Simulation summary

r2SCANh gives Sr$_2$AuP in Fm-3m a calculated direct band gap of 1.635 eV.
HISS gives CoCu2Ag2 in P3m1 (at 16 GPa) a V/N of 14.2 Å³/atom.
PBEsol predicts that Y$_3$GaSe$_2$ in Immm (-1% biaxial strain parallel to (001)) has a V/N of 23.3 Å³/atom.
r²SCAN predicts that SrHfPt$_2$ in Cmmm has a V/N of 21.4 Å³/atom.
PBEsol gives ScAgSnS$_3$ in Cmc2$_1$ an average electron effective mass of 0.40 m_e.
r2SCAN+D3(BJ) predicts that Sb$_4$Se$_3$ in R-3m (+1% axial strain in the [1-100] direction) has an a of 4.144 angstrom, a unit-cell parameter c of 40.37 angstrom, a D$_{calc}$ of 6.045 g cm⁻³, a mean distance to the closest neighbouring atom of 2.852 angstrom, a shortest Se–X distance (X in the first shell) of 2.812 angstrom and a longest center-to-vertex distance in the Se coordination polyhedron of 2.999 angstrom.
SevenNet-0 (machine-learned potential) predicts that BeAgAuGeO$_4$ in I-4 has a formation energy per atom of -1.21 eV/atom.
PBEsol predicts that Rb2NaInCl6 in Fm-3m has a median ħω of optical transitions of 9.086 eV.
r2SCAN+SOC predicts that Cs$_2$La$_2$ZnCdTe$_6$ in Amm2 has a formation energy per atom of -1.38 eV/atom.
HISS gives Zn$_3$Y$_2$Mn in P4/mmm a net magnetic moment μ of 0.69 Bohr magnetons per atom.
WC predicts that Ti$_4$WIr$_3$ in I4/mmm has an average DOS within approximately ±0.2 eV of the Fermi level of 0.553 states/eV per atom.
r²SCAN gives HfZrO$_4$ in I-4m2 (+0.75% biaxial strain parallel to (001)) a lowest zone-center optical phonon frequency (negative if imaginary) of 133.2 cm-1, an average lattice thermal conductivity at 300 K of 16.84 W/m-K, a κ$_L$ (⊥ c, 300 K) of 20.83 W/m-K, a lattice thermal conductivity κ$_L$ along c at 300 K of 8.852 W/m-K and a mean κ$_{lat}$ of the monoisotopic crystal at T = 300 K of 16.98 W/m-K.
r²SCAN predicts that HfV$_2$In$_4$ in I4/mmm has an a of 6.982 angstrom, a unit-cell parameter c of 5.524 angstrom, a D$_{calc}$ of 9.122 g cm⁻³, a mean distance to the closest neighbouring atom of 2.828 angstrom and a mean In–neighbor distance (9 nearest neighbors) of 2.877 angstrom.
Experiment gives unstrained AlP (zincblende, F-43m) a zone-centre TO phonon of 439.4 cm⁻¹ (single crystal). PBEsol predicts that zinc-blende AlP in F-43m (+1.5% biaxial strain parallel to (111)) (remark: without LO-TO splitting) has a maximum zone-center phonon frequency (no LO-TO splitting) of 427 cm-1.
LDA gives PtAu2 in Cmcm (remark: doubtful: it includes the strain energy of another functional's geometry) a formation energy per atom of 0.09 eV/atom.
PET-OMat-S (machine-learned potential) predicts that HfMo2Si6 in C222 has a V/N of 14.3 Å³/atom.
TPSSh gives OsHBr$_6$ in C2/m (under an applied pressure of 4 GPa) a net magnetic moment μ of 0.00 Bohr magnetons per atom.
vdW-DF-cx gives Mo$_6$IrAl in Pm-3 a V/N of 15.2 Å³/atom.
PBEsol gives YAg5Sb in P4/mmm (remark: without LO-TO splitting) a maximum zone-center phonon frequency (no LO-TO splitting) of 171 cm-1.
DD-PBE0 gives InAlBP$_3$ in Cm (+2.4% axial strain in the [010] direction) a calculated direct band gap of 1.237 eV.
r²SCAN predicts that NbWV4 in F-43m (remark: without LO-TO splitting) has a maximum zone-center phonon frequency (no LO-TO splitting) of 412 cm-1.
HSE06 predicts that Rb$_2$KTlI$_4$ in P2/m (+1.2% axial strain in the [100] direction) has a calculated energy band gap of 4.28 eV.
r2SCAN+D3(BJ) gives RbCd$_2$BO$_3$Cl$_2$ in R32 a hole conductivity effective mass (directional harmonic mean) of 2.177 m_e and a max. Γ phonon freq. (computed cell) of 1250 cm-1.
r²SCAN gives Ga$_5$AlP$_2$As$_4$ in R3 (+3.6% strain along [1-100], no Poisson relaxation) a calculated energy band gap of 0.95 eV.